Crystal & Space group & System & Method & Remark & Result & experimental value \\
\hline
Mo$_3$AlC$_2$ MAX phase & - & - & HSE & - & B$_0$ 242 GPa & - \\
YPt$_2$Ge$_2$ & P4/nmm & - & SOGGA11 & - & volume per atom 18.8 Å3/atom & - \\
Ba$_4$Sn$_3$O$_{10}$ & I4/mmm & - & SOGGA11 & doubtful & hole effective mass (harmonic mean over directions) 1.459 mₑ & - \\
CrPt$_2$In & P4/mmm & - & LDA & - & maximum local spin moment 3.392 μ_B & - \\
wurtzite gallium phosphide & - & P = 2 GPa & GGA-PBEsol & doubtful & m$_e$* 0.18 mₑ & GaP (F-43m): electron mass = 0.25 m_e (n-type, cyclotron mass, B along [100], pulsed-field cyclotron resonance) \\
Pb$_3$Sn$_2$CdS$_6$ & C2/m & - & LDA & doubtful: it includes the strain energy of another functional's geometry & ΔH$_f$ -0.57 eV atom⁻¹ & - \\
WMo$_6$ & C2/m & (001) plane strained biaxially by -0.8% & GGA-PBEsol & - & calculated band gap 0.00 eV & - \\
Al$_3$B$_3$Sb$_4$As$_2$ & P3m1 & (0001) plane strained biaxially by -0.8% & r²SCAN & - & a 3.891 Å; lattice parameter c 19.73 Å; density 4.817 g/cc; mean nearest-neighbour (NN) spacing 2.336 Å; minimum first-shell coordination distance d$_{min}$ of Al 2.417 Å; d$_{max}$ from Al to its first coordination shell 2.669 Å & - \\
As4GeS8 & F-43m & - & PBE0 & - & absorption edge at α = 10 μm⁻¹ 2.933 eV; R(589 nm) 29.75 %; n at 589 nm 3.399; extinction coefficient κ (λ = 589 nm) 0.000; n at 193 nm 1.907; extinction coefficient κ (λ = 193 nm) 2.081 & - \\
NbMoCr2N2 & P4mm & -1.5% biaxial strain in the (001) plane & SevenNet-l3i5 (machine-learned potential) & - & volume per atom 11.0 Å3/atom & - \\
C$_8$H$_7$ClO$_2$Ru & P$\bar{1}$ & (001) plane strained biaxially by +1% & LDA & - & calculated direct gap E$_g$,dir 2.572 eV & - \\
MgNiSn$_2$O$_6$ & R3 & opposite spins on successive (10$\bar{1}$1) layers & GGA-PBEsol & - & maximum local spin moment 1.564 μ_B; energy with respect to the ferromagnetically initialized state -1.57 meV per Ni atom & - \\
Sr$_2$NbN$_3$ & C2/c & (001) plane strained biaxially by +2% & r²SCAN & - & volume per atom 18.2 Å3/atom & - \\
Zn3InAlS6 & R3 & - & PET-OMat-S (machine-learned potential) & - & B$_0$ 43 GPa & - \\
Co$_2$AlSi$_2$ & P$\bar{3}$m1 & -3% biaxial strain in (0001), no Poisson relaxation & HSE & - & calculated band gap 0.00 eV & - \\
HfMnCoRh & F-43m & -0.5% uniaxial strain along [001] & GGA-PBEsol & - & magnetic moment 1.22 μB/atom & - \\